Task: estimate the r2SCAN meta-GGA result for BST50 (BaSrTi2O6) in P4/mmm ([100] axis strained uniaxially by -2.4%).
Answer: strain energy per atom 6.998 meV per atom and axial stress under uniaxial loading (tensile positive) -7.653 GPa

Q: What does GGA-PBEsol give for Sn2Ge5Se7 in C2/m ([001] axis strained uniaxially by -3%)?
A: The lattice parameter along the a axis is 17.54 angstrom, the cell length b is 4.043 angstrom, the c-axis length is 9.600 angstrom, the theoretical density is 6.045 g/cc, the average nearest-neighbour interatomic distance is 2.759 angstrom and the shortest center-to-vertex distance in the Ge coordination polyhedron is 2.717 angstrom.

Q: What does GGA-PBEsol give for TiSiC2 in P3m1 ((0001) biaxial strain, ε = -1%)?
A: The directionally averaged hole effective mass (harmonic mean) is 0.702 m_e, the strain energy per atom is 2.940 meV per atom and the avg. in-plane stress (+ = tension) is -4.062 GPa.

Q: What does GGA-PBE give for NiCu in Pm-3m (remark: doubtful)?
A: The DOS near EF (about ±0.2 eV) is 1.214 states/eV per atom and the spin polarization near the Fermi level is -44.52 %.